Simulation summary

dimer-reconstructed Si(100)-(2×1) surface with each dimer atom capped by one H, etch step (*Si)2(*SiH)Si(OH) + H2O(g) → (*Si)2Si(OH)2 + *SiH2 (H2O breaking the Si-Si dimer bond), A = 1.18 nm² per surface cell / ωB97M-V//r2SCAN+rVV10 with a CCSD(T) cluster correction (remark: r2SCAN+rVV10 missed its lab check on barriers) / reaction barrier with respect to the adsorbed reactant 1.45 eV / transition-state energy relative to the separated reactants 1.04 eV / reverse reaction barrier 2.20 eV
α-cristobalite SiO2(101) with 4.9 Si-H per nm², etch step (*O)3SiH + HCl(g) → (*O)2SiHCl + *OH (HCl breaking the Si-O back bond), 1.63 nm² slab model / rev-vdW-DF2//r2SCAN+rVV10 (remark: r2SCAN+rVV10 missed its lab check on barriers) / reaction barrier measured from the adsorbed initial state 1.25 eV / transition-state energy relative to the separated reactants 1.00 eV / Ea,rev 0.28 eV / overall Ea (max. rise from any state to a later state) 1.25 eV